With PET-OMat-S (machine-learned potential), we obtain for the v_As^0 defect in NiCrBaAs2 (#119) (25-atom cell, from the pure elements) a formation energy of 2.8 eV.
With r2SCAN, we obtain for a (100) film of TiHf2Mg3N6 (about 13 Å thick (on the ordered crystal's own axes), with Zn for the outermost Mg) an ionization potential of 4.3 eV.
Calculations on HfRhPtIn (I-4m2) with HSEsol+SOC yield a computed band gap of 0.0 eV.
Calculations on the (11-20) face of Ga2Mo3TiC2 (#156) (6.1 Å film) with r2SCAN yield a surface energy of 2.5 J/m2.
With r2SCAN, we obtain for P substituting for S (site 3 of 4) in CuPbAsS3 (Pmn21) (1 in 12) a lattice constant a of 7.520 Å, a lattice constant b of 8.129 Å, a lattice constant c of 9.091 Å, a mean distance from the doped site to its 2 nearest neighbours of 2.308 Å and a change in volume per atom of 0.042 %.
Calculations on the v_Ge^0 defect in Al3CuZr3Ge2 (#189) (27-atom cell) with HSE06 yield a density of states within about 0.4 eV of the Fermi level of 0.406 states/eV per atom.
With HSE06+D3(BJ), we obtain for the v_Ga^0 defect (site 5 of 6) in Ga3InTeSe3 (#1) (32-atom cell, from the pure elements) (remark: doubtful: it includes the strain energy of another functional's geometry) a formation energy of 2.9 eV.
Calculations on the P_As defect (site 4 of 4) in Zr7As4 (#2) (1 in 16) with r2SCAN yield a lattice constant a of 3.696 Å, a lattice constant b of 8.320 Å, a lattice constant c of 15.12 Å, a mean distance from the doped site to its 8 nearest neighbours of 2.771 Å and a change in volume per atom of -0.399 %.